DFT results

ordered ZnTe0.5Se0.5 in P3m1, F atom occupying a Se lattice site, in the growth regime where the defect forms most readily by r2SCAN+rVV10 with HSE06 band edges => formation energy with Fermi level in mid gap 1.41 eV
CdMg2Se3 in Cc, vacant Cd site, in the growth regime where the defect forms most readily by r2SCAN+rVV10 with HSE06 band edges => formation energy with Fermi level at valence band top (charge +3) 1.53 eV, formation energy with Fermi level at valence band top (charge +2) 1.24 eV, formation energy with Fermi level at valence band top (charge 0) 3.00 eV, formation energy with Fermi level at valence band top (charge -1) 3.35 eV, formation energy with Fermi level at valence band top (charge -2) 5.16 eV
ScCrF6 in Fm-3m, (110) surface, ending in half a plane of F over ScCrF2 by r2SCAN+U => surface energy 1.0 J/m²
m-HfO2, complex formed by an Y atom occupying a Hf lattice site and an Y atom occupying a Hf lattice site by HSE06 => net spin moment (charge 0) 0 μB, net spin moment (charge -1) 1 μB, net spin moment (charge -2) 0 μB